alpha-tin(II) oxide, pair made of a F-for-O substitution and interstitial H (F<sub>O</sub>–H<sub>i</sub>), charge 0, C2 but nearly C2v symmetry, local vibrational mode: the 2nd highest of 3 by r²SCAN → vibrational frequency in the harmonic approximation 804 cm⁻¹, wavenumber ν̃ in the harmonic approximation for ²H on the defect's H site 584 cm⁻¹
surface step CpRh(cod)* → CpRh(cyclo[CH<sub>2</sub>CH<sub>2</sub>CHCHCH<sub>2</sub>CHCHCH])* + H* on the Rh(100) surface, cod: 1,5-cyclooctadiene by RPBE//rev-vdW-DF2 → activation energy from the adsorbed reactant 1.12 eV, E<sub>TS</sub> − E(gas-phase reactant) 0.84 eV
the reaction Hf(HCl)(NH2)Cl* → Hf(NH2)Cl* + HCl* on Hf/N-terminated HfN(100) by harmonic transition-state theory on optB88-vdW//rev-vdW-DF2 (remark: the same calculation in rev-vdW-DF2 missed its lab check on barriers; freeing the products takes more than this barrier; a reactant or product has no intact minimum; further bonds break past the saddle) → log10(k<sub>f</sub>/s⁻¹) at 200 °C 10.9, log10(k<sub>f</sub>/s⁻¹) at 300 °C 11.2, log10(k<sub>f</sub>/s⁻¹) at 400 °C 11.4
HfO2 (Pca21), Al on Hf's site next to Sc on Hf's site, charge -1, spin 1/2, about C1 symmetry, nucleus: Hf with 7 O at 2.03 to 2.29 Å, 2.29 Å from the atom with the most spin by HSE06 (remark: this charge is never the stable one; the electron may be partly the host's own; the isotropic part lacks core polarization) → isotropic component of the ¹⁷⁷Hf hyperfine tensor -9.36 MHz, ¹⁷⁷Hf anisotropic hyperfine parameter b (A∥ = a + 2b) -0.24 MHz
amorphous multicomponent oxide with In, Ga and Zn cations in a mole ratio of 1:3:2, O atom (bonded to 2 Ga and 1 Zn; 3.81 Å from the defect) (the lower in coupling of 2 such) at an O vacancy with one H 3.8 Å away (charge -1; as H on metal; the missing O was bonded to 3 Ga; the metals nearest to the vacant site are Ga at 1.4 Å, In at 2.1 Å, Zn at 2.4 Å, Ga at 3.3 Å and Ga at 3.4 Å) by HSE06 on r2SCAN geometries (remark: such values missed their lab check; a learned potential made the glass; metals trap two of the electrons, and in HSE06 such forms are almost never as stable as charge +1) → ¹⁷O quadrupole coupling C_Q (eQV_zz/h) -6.40 MHz
splitting of surface-bound N<sub>2</sub>H<sub>4</sub> into surface-bound NH<sub>2</sub>NH and H on the iridium (111) surface already carrying 1.2 ethylcyclopentadienyl ligands per square nanometer, 1.61 nm² cell by harmonic transition-state theory on optB88-vdW//rev-vdW-DF2 (remark: the same calculation in rev-vdW-DF2 missed its lab check on clean surfaces' barriers) → log10(k<sub>f</sub>/s⁻¹) at 200 °C 5.3, log10(k<sub>f</sub>/s⁻¹) at 300 °C 6.5, log10(k<sub>f</sub>/s⁻¹) at 400 °C 7.2, base-10 logarithm of the per-site reverse rate constant in s⁻¹ at 300 °C and unit coverages 6.5
θ-aluminum(III) oxide, migration of the Fe<sub>Al</sub>–V<sub>Al</sub> pair, path: the lowest for long-range travel along one line, charge -3 by PBEsol (remark: not checked against measurements) → migration energy ΔE<sub>m</sub> 2.38 eV
gaseous Ru(EtCp)(dmpd), name: (2,4-dimethylpentadienyl)(ethylcyclopentadienyl)ruthenium (DER) by G0W0@ωB97X-D3(BJ)//ωB97X-D3(BJ) (remark: not checked against measurements) → binding energy of occupied level 31, counted from the highest, with levels of like energy grouped 26.8 eV